- La2Fe2Al2C (C2/m): r2SCAN+rVV10 electronic density of states near the Fermi level (within about 0.2 eV) 0.631 states/eV per atom
- (001)-oriented orthorhombic molybdenum nickel boride MoNiB2 surface (Pnma), thickness t = 4.5 Å: HSE06 electronic density of states near the Fermi level (within about 0.2 eV) 0.333 states/eV per atom
- Mg5Pt6Al (Immm), (001) surface, 18.7 Å film: HSE06 electronic density of states near the Fermi level (within about 0.2 eV) 0.273 states/eV per atom
- (100)-oriented tetragonal Ag-Al compound Ag4Al5 surface (I4/mmm), thickness t = 17.1 Å: MGGAC (remark: doubtful) electronic density of states near the Fermi level (within about 0.2 eV) 0.347 states/eV per atom
- (001)-oriented tetragonal Pd-Cu compound PdCu2 surface (I4/mmm), thickness t = 8.9 Å: vdW-DF-cx electronic density of states near the Fermi level (within about 0.2 eV) 0.319 states/eV per atom
- tetragonal Pt-Ni compound PtNi4 (I4/m): HSE06 electronic density of states near the Fermi level (within about 0.2 eV) 0.381 states/eV per atom, spin polarization near the Fermi level -44.27 %, maximum atom-resolved spin moment 0.987 μB
- Pt-Pd compound Pt8Pd, thin film exposing the (110) face, roughly 12 Å in thickness, corresponding to a {100} face of the cubic parent: HSE12s electronic density of states near the Fermi level (within about 0.2 eV) 1.227 states/eV per atom
- (001)-oriented orthorhombic Sc-Cu-Ga compound ScCuGa2 surface (Cmcm), thickness t = 9.5 Å: r²SCAN electronic density of states near the Fermi level (within about 0.2 eV) 0.452 states/eV per atom
- MoB (I41/amd), (100) surface, 6.2 Å film: HSE12s electronic density of states near the Fermi level (within about 0.2 eV) 0.446 states/eV per atom
- Pt3PdNi4 (P4mm), (110) surface, 5.7 Å film: HSE06 (remark: doubtful: the cells may be in different spin or electronic states, so their differences needn't come from the stated change) electronic density of states near the Fermi level (within about 0.2 eV) 0.304 states/eV per atom, spin polarization near the Fermi level -34.06 %, maximum atom-resolved spin moment 1.406 μB
- (100)-oriented tetragonal Mg-W-Rh compound Mg3WRh4 surface (I4/mmm), thickness t = 10.9 Å: r²SCAN electronic density of states near the Fermi level (within about 0.2 eV) 0.437 states/eV per atom
- Pd3Ag (P63/mmc), (0001) surface, 9.1 Å film: SOGGA electronic density of states near the Fermi level (within about 0.2 eV) 1.278 states/eV per atom